rev-vdW-DF2 run on Pt3TeSe5 (R3) (remark: doubtful: it includes the strain energy of another functional's geometry) finished: formation energy from the elements = -0.36 eV atom⁻¹
PET-OMat-S (machine-learned potential) run on Nb4SiGeC2 (P-6m2) finished: formation energy from the elements = -0.57 eV atom⁻¹
PET-MAD-S 1.6 (machine-learned potential) run on NaCuF2 (P63/mmc) finished: formation energy from the elements = -1.97 eV atom⁻¹
BEEF-vdW run on GaBNSb (Pmc21) finished: formation energy from the elements = 0.03 eV atom⁻¹